Calculated properties

r2SCAN meta-GGA run on Pd2AgAl [P4/mmm, No. 123] finished: minimum over directions of the r2SCAN phonon-limited resistivity ρ at 300 K = 3.72 μΩ-cm
r2SCAN meta-GGA run on CaMgAl4 [F-43m, No. 216] finished: minimum over directions of the r2SCAN phonon-limited resistivity ρ at 300 K = 11.70 μΩ-cm, r2SCAN electrical resistivity anisotropy ratio (max/min) = 1.00, Ziman resistivity ρ_e-ph at T = 77 K (r²SCAN) = 1.49 μΩ-cm, temperature coefficient of the phonon-limited resistivity at 300 K in r2SCAN = 0.378 % per K, τ_Drude (300 K, r2SCAN) = 8.9 fs, r2SCAN plasma frequency = 6.85 eV
r2SCAN meta-GGA run on TiV3Ga2C2 [P3m1, No. 156] finished: minimum over directions of the r2SCAN phonon-limited resistivity ρ at 300 K = 26.87 μΩ-cm
r2SCAN meta-GGA run on Hf6C5 [C2/m, No. 12] finished: minimum over directions of the r2SCAN phonon-limited resistivity ρ at 300 K = 14.80 μΩ-cm, electron–phonon resistivity ρ_e-ph at 300 K times mass density = 215.7 μΩ cm g/cm³
r2SCAN meta-GGA run on NbPS [Immm, No. 71] finished: minimum over directions of the r2SCAN phonon-limited resistivity ρ at 300 K = 75.21 μΩ-cm
r2SCAN meta-GGA run on SrPd2Bi2 [P21/m, No. 11] finished: minimum over directions of the r2SCAN phonon-limited resistivity ρ at 300 K = 33.10 μΩ-cm, r2SCAN electrical resistivity anisotropy ratio (max/min) = 2.17, Ziman resistivity ρ_e-ph at T = 77 K (r²SCAN) = 9.26 μΩ-cm, temperature coefficient of the phonon-limited resistivity at 300 K in r2SCAN = 0.340 % per K, τ_Drude(300 K) = 7.59 fs, r2SCAN plasma frequency = 3.97 eV
r2SCAN meta-GGA run on CaCuAl4 [Cmcm] finished: minimum over directions of the r2SCAN phonon-limited resistivity ρ at 300 K = 10.37 μΩ-cm
r2SCAN meta-GGA run on YRuB2 [Pnma, No. 62] finished: minimum over directions of the r2SCAN phonon-limited resistivity ρ at 300 K = 194.80 μΩ-cm, r2SCAN electrical resistivity anisotropy ratio (max/min) = 1.19, Ziman resistivity ρ_e-ph at T = 77 K (r²SCAN) = 25.05 μΩ-cm, temperature coefficient of the phonon-limited resistivity at 300 K in r2SCAN = 0.414 % per K, τ_Drude (300 K, r2SCAN) = 5.2 fs, r2SCAN plasma frequency = 2.09 eV
r2SCAN meta-GGA run on Sc5GeSe5 [C2/m, No. 12] finished: minimum over directions of the r2SCAN phonon-limited resistivity ρ at 300 K = 25.47 μΩ-cm
r2SCAN meta-GGA run on La4Zn2O [I4/mmm, No. 139] finished: minimum over directions of the r2SCAN phonon-limited resistivity ρ at 300 K = 50.87 μΩ-cm
r2SCAN meta-GGA run on Sc3Hf3N5 [C2/m, No. 12] finished: minimum over directions of the r2SCAN phonon-limited resistivity ρ at 300 K = 18.66 μΩ-cm
r2SCAN meta-GGA run on Hf2TaInC2 [P63/mmc, No. 194] finished: minimum over directions of the r2SCAN phonon-limited resistivity ρ at 300 K = 14.93 μΩ-cm
r2SCAN meta-GGA run on Er4Ni3Si [Pmm2] finished: minimum over directions of the r2SCAN phonon-limited resistivity ρ at 300 K = 37.69 μΩ-cm
r2SCAN meta-GGA run on ScNi4In [F-43m, No. 216] finished: minimum over directions of the r2SCAN phonon-limited resistivity ρ at 300 K = 23.46 μΩ-cm
r2SCAN meta-GGA run on CaAg2Al3 [P6/mmm, No. 191] finished: minimum over directions of the r2SCAN phonon-limited resistivity ρ at 300 K = 8.42 μΩ-cm
r2SCAN meta-GGA run on TiNbB2 [Amm2, No. 38] finished: minimum over directions of the r2SCAN phonon-limited resistivity ρ at 300 K = 7.37 μΩ-cm